{"formula": "Au1 Cu1 Sn2", "sg": "P-3m1, no. 164", "case": "uniaxial strain ∥ [0001]: -2.4%", "xc": "RPBE", "electronic DOS in a window of about ±0.2 eV centered on the Fermi energy [states/eV per atom]": 0.310, "average v_F [10⁵ m/s]": 11.57}
{"formula": "Hf1 N1", "sg": "P6_3/mmc, no. 194", "case": "-3% biaxial strain parallel to (0001)", "xc": "PBEsol", "a-axis lattice constant [Å]": 3.036, "unit-cell edge length c [Å]": 5.493, "crystallographic density D_x [g/cm^3]": 14.58, "nearest-neighbor distance averaged over all atoms [Å]": 2.227, "minimum first-shell distance around Hf [Å]": 2.227, "d_max from Hf to its first coordination shell [Å]": 2.227, "experiment": "unstrained Hf1 N1 (Fm-3m): density 13840 kg/m³, or 13.84 g/cm³"}
{"formula": "C2 Hf1 Si1", "sg": "P6_3mc, no. 186", "xc": "LDA", "mean atomic volume [Å3/atom]": 12.7}
{"formula": "Co1 Fe1", "sg": "Cmmm, no. 65", "case": "pressure: 6 GPa", "xc": "PBEsol", "electronic DOS in a window of about ±0.2 eV centered on the Fermi energy [states/eV per atom]": 0.939, "average v_F [10⁵ m/s]": 3.541, "spin polarization near E_F [%]": -58.94, "maximum atom-resolved spin moment [μB]": 2.473, "experiment": "Fe0.5Co0.5 (alloy) at ambient pressure: ordered moment 2.9 μB (for Fe, neutron diffraction)"}
{"formula": "SnSeS", "sg": "P-3m1", "xc": "PBE+D3(BJ)", "crystallographic density D_x [g/cm^3]": 5.593, "nearest-neighbor distance averaged over all atoms [Å]": 2.728, "a-axis lattice constant [Å]": 3.724, "unit-cell edge length c [Å]": 22.72, "⟨d_NN⟩ (Sn site, 6-fold coordination) [Å]": 2.734}
{"formula": "SiGe2C", "sg": "P-4m2", "case": "+1% uniaxial strain along [100]", "xc": "PET-MAD-S 1.6 (machine-learned potential)", "elastic strain energy [meV atom⁻¹]": 0.759, "uniaxial tensile stress (negative in compression) [GPa]": 1.556}
{"formula": "S2 Sb1 Tl1", "sg": "R-3m, no. 166", "xc": "PET-OMat-S (machine-learned potential)", "remark": "without LO-TO splitting", "top zone-centre optical mode [cm^-1]": 231}
{"formula": "InGa3Sb2N6", "sg": "P3m1", "xc": "LDA", "electronic DOS in a window of about ±0.4 eV centered on the Fermi energy [states/eV per atom]": 0.169}
{"formula": "Co2 Na1 O4 Sb1", "sg": "P4/nmm, no. 129", "xc": "r2SCAN", "magnetic moment [μB/atom]": 0.00}
{"formula": "Ga1 Se1", "case": "freestanding sheet, uniaxial strain of +0.8% parallel to the shortest primitive vector", "xc": "PBEsol", "ionisation energy [eV]": 5.86}
{"formula": "As1 Ga1 Nb2 S4", "sg": "P-3m1, no. 164", "xc": "PBEsol", "remark": "doubtful: it includes the strain energy of another functional's geometry", "formation energy [eV atom⁻¹]": -0.81}
{"formula": "Hf1 O3 S1 Zr1", "sg": "Pmm2, no. 25", "case": "fixed HfZrO3Se cell", "xc": "PBE0@PBE", "calculated bandgap [eV]": 3.75}